When trigonal BaZnO2 [#152] is calculated with r²SCAN+rVV10, the dn_avg/dP is 1.51 10⁻³ per GPa, the maximum stress-optic constant C is 10 per TPa, the highest AO figure of merit for longitudinal acoustic waves is 1.04 10⁻¹⁵ s³/kg and the maximum n⁷p²/(ρv) for Brillouin scattering is 50.3 10⁻⁹ m² s/kg.

We ran r²SCAN+rVV10 on triclinic KBa2In3Br8 [#1] and found that its dn_avg/dP is 53.20 10⁻³ per GPa, its highest AO figure of merit for longitudinal acoustic waves is 128.51 10⁻¹⁵ s³/kg and its maximum n⁷p²/(ρv) for Brillouin scattering is 1167.2 10⁻⁹ m² s/kg.

We ran r²SCAN+rVV10 on orthorhombic CsBrCl2 [#62] and found that its dn_avg/dP is 55.43 10⁻³ per GPa, its maximum stress-optic constant C is 134.5 per TPa, its highest AO figure of merit for longitudinal acoustic waves is 146.17 10⁻¹⁵ s³/kg and its maximum n⁷p²/(ρv) for Brillouin scattering is 1635.5 10⁻⁹ m² s/kg.

When orthorhombic NaInTe2 [#33] is calculated with r²SCAN+rVV10, the dn_avg/dP is 24.38 10⁻³ per GPa, the highest AO figure of merit for longitudinal acoustic waves is 23.7 10⁻¹⁵ s³/kg and the maximum n⁷p²/(ρv) for Brillouin scattering is 348.3 10⁻⁹ m² s/kg.

We ran r²SCAN+rVV10 on orthorhombic Cs2RuONI5 [#62] and found that its dn_avg/dP is 100.33 10⁻³ per GPa, its maximum stress-optic constant C is 44.4 per TPa, its highest AO figure of merit for longitudinal acoustic waves is 262.71 10⁻¹⁵ s³/kg and its maximum n⁷p²/(ρv) for Brillouin scattering is 1409.6 10⁻⁹ m² s/kg.

When KCaF3 [Pnma] is calculated with DFT (r2SCAN), the dn_avg/dP is 4.49 10⁻³ per GPa, the maximum stress-optic constant C is 4.2 per TPa, the highest AO figure of merit for longitudinal acoustic waves is 0.85 10⁻¹⁵ s³/kg and the maximum n⁷p²/(ρv) for Brillouin scattering is 34.4 10⁻⁹ m² s/kg.

When rhombohedral YInS2 [#166] is calculated with r²SCAN+rVV10, the dn_avg/dP is 36.55 10⁻³ per GPa, the maximum stress-optic constant C is 35.88 per TPa, the highest AO figure of merit for longitudinal acoustic waves is 77.69 10⁻¹⁵ s³/kg and the maximum n⁷p²/(ρv) for Brillouin scattering is 4888 10⁻⁹ m² s/kg.

We ran DFT (r2SCAN) on cubic K3TeF [#221] and found that its dn_avg/dP is 7.79 10⁻³ per GPa, its maximum stress-optic constant C is 14.06 per TPa and its highest AO figure of merit for longitudinal acoustic waves is 2.80 10⁻¹⁵ s³/kg.

When orthorhombic CsNO2 [#38] is calculated with r²SCAN+rVV10, the dn_avg/dP is 23.29 10⁻³ per GPa, the highest AO figure of merit for longitudinal acoustic waves is 18.78 10⁻¹⁵ s³/kg and the maximum n⁷p²/(ρv) for Brillouin scattering is 504.3 10⁻⁹ m² s/kg.

When monoclinic KNaSb2S4 [#5] is calculated with DFT (r2SCAN), the dn_avg/dP is 77.65 10⁻³ per GPa, the maximum stress-optic constant C is 118.47 per TPa, the highest AO figure of merit for longitudinal acoustic waves is 289.83 10⁻¹⁵ s³/kg and the maximum n⁷p²/(ρv) for Brillouin scattering is 4735.8 10⁻⁹ m² s/kg.

We ran r²SCAN+rVV10 on orthorhombic CsInSBr2 [#26] and found that its dn_avg/dP is 56.04 10⁻³ per GPa, its maximum stress-optic constant C is 20.1 per TPa, its highest AO figure of merit for longitudinal acoustic waves is 104.2 10⁻¹⁵ s³/kg and its maximum n⁷p²/(ρv) for Brillouin scattering is 640.2 10⁻⁹ m² s/kg.

We ran r²SCAN+rVV10 on LiBiF4 [I41/a] and found that its dn_avg/dP is 2.76 10⁻³ per GPa, its maximum stress-optic constant C is 12.8 per TPa, its highest AO figure of merit for longitudinal acoustic waves is 1.43 10⁻¹⁵ s³/kg and its maximum n⁷p²/(ρv) for Brillouin scattering is 34.3 10⁻⁹ m² s/kg.

We ran r²SCAN+rVV10 on cubic Hg3Se2Cl2 [#199] and found that its dn_avg/dP is 43.81 10⁻³ per GPa, its highest AO figure of merit for longitudinal acoustic waves is 165.5 10⁻¹⁵ s³/kg and its maximum n⁷p²/(ρv) for Brillouin scattering is 1224.8 10⁻⁹ m² s/kg.

We ran r²SCAN+rVV10 on hexagonal LiBeP [#186] and found that its dn_avg/dP is 2.54 10⁻³ per GPa, its maximum stress-optic constant C is 21.84 per TPa, its highest AO figure of merit for longitudinal acoustic waves is 9.17 10⁻¹⁵ s³/kg and its maximum n⁷p²/(ρv) for Brillouin scattering is 910 10⁻⁹ m² s/kg.

We ran r²SCAN+rVV10 on cubic Cs2NiCl6 [#225] and found that its dn_avg/dP is 90.87 10⁻³ per GPa, its maximum stress-optic constant C is 63.49 per TPa, its highest AO figure of merit for longitudinal acoustic waves is 245.61 10⁻¹⁵ s³/kg and its maximum n⁷p²/(ρv) for Brillouin scattering is 1424 10⁻⁹ m² s/kg.

When orthorhombic SrCaTi2O6 [#26] is calculated with r²SCAN+rVV10, the dn_avg/dP is 5.39 10⁻³ per GPa, the maximum stress-optic constant C is 13.1 per TPa, the highest AO figure of merit for longitudinal acoustic waves is 9.59 10⁻¹⁵ s³/kg and the maximum n⁷p²/(ρv) for Brillouin scattering is 1047.5 10⁻⁹ m² s/kg.